Simulation summary

compound & space group & system & theory & Sommerfeld constant from r2SCAN with any spin-orbit coupling correction included [mJ/(mol K²)] \\
\hline
YMg$_{5}$Zr$_{4}$ & Cmmm & spin-orbit: if heavy & r2SCAN with the coupling to phonons & 32.80 \\